Computed values

At the r²SCAN level, interstitial boron at the metastable variant of the coincidence interface of θ-phase CuAl₂(001) with Al termination and TaN(0001) with the WC structure and Ta termination (one impurity atom per 1.08 nm², near-coincidence match of 3:15 surface cells, in-plane rotation 15°, misfit accommodated by straining TaN 0.1% and -3.7%) (remark: not checked against measurements; an idealized interface, with no sites tried inside the TaN; the clean interface may be only metastable; the fracture surfaces are metastable; the host has moments that may be an artifact; the conductor would break within itself first) shows an E_seg^FS, interstitial solute from bulk CuAl₂ to the CuAl₂ fracture surface (negative = bound) of -0.75 eV.